{"compound": "Rh(Me-amd)(CO)2 adsorbed on Al/Rh-terminated RhAl(110)", "system": "Me-amd: N,N'-dimethylacetamidinate", "method": "rev-vdW-DF2", "C-C bond length within the adsorbate [Å]": 1.50, "Rh-N bond length within the adsorbate [Å]": 2.20, "longest Rh-C bond length within the adsorbate [Å]": 2.10, "longest C-O bond length within the adsorbate [Å]": 1.18}
{"compound": "CH3CH2CH3 adsorbed on Si-terminated ZrSi2(021) (axes c < a < b)", "method": "rev-vdW-DF2", "C-C bond length within the adsorbate [Å]": 1.52}
{"compound": "surface-bound CH3CH2CH2CH3 on (210)-oriented TiSi (silicon termination, axial lengths b < c < a)", "method": "rev-vdW-DF2", "C-C bond length within the adsorbate [Å]": 1.53}
{"compound": "AlH(Me-amd) adsorbed on Al-terminated RuAl(100)", "system": "Me-amd: N,N'-dimethylacetamidinate", "method": "rev-vdW-DF2", "remark": "some starts fell apart, so it may be short-lived", "C-C bond length within the adsorbate [Å]": 1.50, "Al-H bond length within the adsorbate [Å]": 1.75}